r²SCAN+rVV10 predicts that the reaction Ru(tmm)(CO)3 → Ru(tmm)(CO)2* + CO* (Ru(tmm)(CO)3 = tricarbonyl(trimethylenemethane)ruthenium) at a full inhibitor layer of FC6H4NH2 (bound by FC6H4NH2 → C6H5NF* + ½ H2; 2.5 per nm²), less one molecule per cell, on bare (0001) face of ruthenium (1.57 nm² cell) has a reacting Ru-C distance at the transition state (shorter of two) of 2.00 Å and a reacting Ru-C distance at the transition state (longer of two) of 2.64 Å.
r²SCAN+rVV10 gives the reaction RuCpEt(CO)2 → Ru(C5H5)(CO)2* + Et* (RuCpEt(CO)2 = dicarbonyl(cyclopentadienyl)(ethyl)ruthenium) at a full inhibitor layer of acetylacetone (enol) (bound by Hacac → C5H7O2* + ½ H2; 3.4 per nm²), less one molecule per cell, on bare TiN(100) (1.78 nm² cell) (remark: its electronic state is in doubt) a reacting Ru-C distance at the transition state of 2.77 Å, a reacting Ru-Ti distance at the transition state of 4.22 Å and a reacting C-Ti distance at the transition state of 2.50 Å.
r²SCAN+rVV10 predicts that the reaction Ru(chd)(CO)3 → Ru(chd)(CO)2* + CO* (Ru(chd)(CO)3 = tricarbonyl(1,3-cyclohexadiene)ruthenium) at a full inhibitor layer of butanethiol (bound by BuSH → C4H9S* + ½ H2; 6.1 per nm²), less one molecule per cell, on bare (111) face of copper (1.48 nm² cell) has a reacting Ru-C distance at the transition state of 2.64 Å, a reacting Ru-Cu distance at the transition state of 2.81 Å and a reacting C-Cu distance at the transition state of 1.87 Å.